Calculated properties

Calculations on orthorhombic CdPt3 (Cmmm) with r²SCAN yield a mean atomic volume of 16.0 Å3/atom.